DFT results

According to PBEsol, α-quartz SiO2 (P3221) (-1% uniaxial strain along [11-20]) has an average strain perpendicular to the loading direction of 0.113 %. At the PBEsol level, HfTaSi2 (R-3m, No. 166) (uniaxial strain ε = +1% along [11-20]) shows an average strain perpendicular to the loading direction of -0.397 %. At the PBEsol level, W3MoO12 (P4, No. 75) (uniaxial strain ε = -2% along [001]) shows an average strain perpendicular to the loading direction of 0.385 %. According to r2SCAN, BaCaTi2O6 (P4/mmm, No. 123) (uniaxial strain ε = +1.6% along [110]) has an average strain perpendicular to the loading direction of -0.363 %. According to PBE, 8H-SiC (uniaxial strain ε = +1% along [1-100]) has an average strain perpendicular to the loading direction of -0.139 %. According to PBEsol, W2Si3C5 (R3m, No. 160) (uniaxial strain ε = +2% along [0001]) has an average strain perpendicular to the loading direction of -0.468 %. According to PBE, ZnSiS3 (R3c) (-1% uniaxial strain along [0001]) has an average strain perpendicular to the loading direction of 0.176 %. According to r²SCAN+D3(BJ), ZrTaSnSe6 (P3m1, No. 156) (uniaxial strain ε = +0.5% along [11-20]) has an average strain perpendicular to the loading direction of -0.101 %. At the PBE+D3(BJ) level, SnNCl (P3m1, No. 156) (uniaxial strain ε = -3% along [1-100]) shows an average strain perpendicular to the loading direction of 1.446 %. At the PBEsol level, Ru3Ir2Co (P-3m1, No. 164) (uniaxial strain ε = -0.75% along [0001]) shows an average strain perpendicular to the loading direction of 0.135 %. At the PBEsol level, Ga3AlP4 (P3m1) (-2% uniaxial strain along [0001]) shows an average strain perpendicular to the loading direction of 0.380 %. According to PBE, Ta5Ge3 (I4/mcm, No. 140) (uniaxial strain ε = -0.5% along [110]) has an average strain perpendicular to the loading direction of 0.144 %. At the PBEsol level, SnGe (I-4m2, No. 119) (uniaxial strain ε = +2% along [110]) shows an average strain perpendicular to the loading direction of -0.458 %. At the PBEsol level, GaAlBi2 (P3m1) (-4.5% uniaxial strain along [0001]) shows an average strain perpendicular to the loading direction of 1.034 %. At the PBEsol level, SrCaRu2O6 (I-42m, No. 121) (uniaxial strain ε = +3% along [110]) shows an average strain perpendicular to the loading direction of -1.059 %. At the r2SCAN level, Pb6SeTe5 (P-3m1, No. 164) (uniaxial strain ε = +2% along [11-20]) shows an average strain perpendicular to the loading direction of -0.613 %. According to PBE, NiPd (P-3m1, No. 164) (uniaxial strain ε = -0.75% along [1-100]) has an average strain perpendicular to the loading direction of 0.271 %. According to PBEsol, δ-MoN (P63mc, No. 186) (uniaxial strain ε = -3% along [0001]) has an average strain perpendicular to the loading direction of 1.080 %. At the PBEsol level, NiCu4 (R-3m, No. 166) (uniaxial strain ε = -2.4% along [0001]) (remark: doubtful) shows an average strain perpendicular to the loading direction of 0.626 %. According to PBEsol, InScZnO4 (R3m, No. 160) (uniaxial strain ε = -1.5% along [1-100]) has an average strain perpendicular to the loading direction of 0.595 %. At the PBE level, Zn5SSe2Te2 (R3m) (-1.2% uniaxial strain along [11-20]) shows an average strain perpendicular to the loading direction of 0.332 %. According to PBEsol, WZ GaAs (uniaxial strain ε = -1.6% along [1-100]) has an average strain perpendicular to the loading direction of 0.386 %. At the PBEsol level, MnFe2Ni9 (P-3m1, No. 164) (uniaxial strain ε = +3% along [11-20]) shows an average strain perpendicular to the loading direction of -0.852 %. At the PBE level, Fe2O3 (R-3c) (+1.5% uniaxial strain along [1-100]) shows an average strain perpendicular to the loading direction of -0.654 %.